Calculated properties

Crystal; Case; Theory; Remark; out-of-plane IR intensity per cell [km/mol]
α-quartz SiO2(10-10) with 7.6 vicinal silanols per nm²; "band of the antisymmetric Si-C stretch of CH3 bonded to Si (mixed with the rock of CH3 bonded to Si; one mode per cell) at the reacting site after the step O-H* + SiMe3(NMe2) → O-SiMe3* + HNMe2, 1.3 nm² cell"; r2SCAN+rVV10; "not checked against measurements; the product may have lower forms; less sure, as it couples to atoms that were held"; 0.0
β-Si3N4(0001) with 6.0 NH2 and 6.0 NH per nm²; band of the Si-N stretch of NH2 bonded to Hf and Si (2 modes per cell) at the reacting site after the step N-HfCl(NH2)2* + NH3 → N-Hf(NH2)3* + HCl (earlier: HfCl4 binds at N-H and loses Cl as HCl, then NH3 replaces the grafted group's Cl with NH2, releasing HCl (twice)), 1.5 nm² cell; r2SCAN+rVV10; "not checked against measurements; the product may have lower forms; less sure, as it couples to atoms that were held"; 14
clean amorphous InGaZnO4 surface; "band of the rock of CH3 bonded to two Zn (the higher in wavenumber of 2 such; one mode per cell) at the reacting site after the step AlMe2* → AlMe* + Me* (earlier: AlMe3 monomer dissociates at its bond to Me), 1.2 nm² cell"; DFT-PBEsol; "not checked against measurements; one small patch, and a learned potential made the glass; the product may have lower forms"; 0.1
fully OH-passivated Si(111) (one group on each first-layer atom); "band of the bend of OH bonded to Si (mixed with the motion of the slab's own bonds; Si-O stretch of OH bonded to Si; 9 modes per cell), 1.2 nm² cell"; DFT-PBEsol; "not checked against measurements; an idealized termination"; 280
clean Ru(0001); "band of the antisymmetric deformation of CH3 bonded to N (the lower in wavenumber of 2 such; 2 modes per cell) at the reacting site before the step NMe2* → MeN=CH2* + H* (earlier: NMe2 is adsorbed alone), 1.0 nm² cell"; DFT-PBEsol; not checked against measurements; 0.0